* tetragonal P42/nmc Hf0.25Zr0.75O2 with Y substituting 6.25% of the cation sites and charge-compensating vacancies on 1.56% of the O sites, zero pressure, one Zr23Hf7Y2O63 SQS: r2SCAN+rVV10 mean Bader charge of Y 2.26 e, mean Bader charge of Zr 2.69 e, mean Bader charge of Hf 2.73 e, mean Bader charge of O -1.36 e